r2SCAN+rVV10 run on BiNbO3(O2) (P2_1/m) finished: net magnetization = 0.00 μ_B/atom
DFT (r2SCAN) run on vacancy-ordered double perovskite Cs2SnCl6 finished: incompressibility = 12 GPa
r2SCAN+rVV10 run on La3NbS5 (R-3) finished: calculated energy gap = 0.00 eV
DFT (r2SCAN) run on TiGa3Si2 (P6_322) finished: E_form = -0.03 eV per atom